| formula | theory | remark | theoretical insulator gap [eV] |
|---|---|---|---|
| GaN–amorphous Dy₂Mg₂O₅ interface | dielectric-dependent PBE0 | a learned potential made the glass; 4f levels left out | 5.586 |
| GaN–amorphous Mg₀.₆Si₀.₄O₁.₀₂N₀.₂₅ interface | dielectric-dependent PBE0 | a learned potential made the glass | 5.771 |
| amorphous Mg0.6B0.4O1.2 on GaN | dielectric-dependent PBE0 | a learned potential made the glass | 7.501 |
| GaN–amorphous NbYO₄ interface | dielectric-dependent PBE0 | a learned potential made the glass | 5.452 |
| 4H-SiC–amorphous Zr₀.₈Ti₀.₂O₁.₄₅N₀.₃₆ interface | dielectric-dependent PBE0 | a learned potential made the glass | 4.126 |
| 1L-WS₂–amorphous Al₀.₉Hf₀.₁O₁.₅₅ interface | dielectric-dependent PBE0 | a learned potential made the glass; this method failed its lab check | 7.106 |
| 4H-SiC–amorphous Ba₀.₈Nb₀.₂O₁.₁₁N₀.₁₂ interface | dielectric-dependent PBE0 | a learned potential made the glass | 4.317 |
| GaSb–amorphous Si₀.₉Mg₀.₁O₁.₉ interface | dielectric-dependent PBE0 | a learned potential made the glass; this method failed its lab check | 8.868 |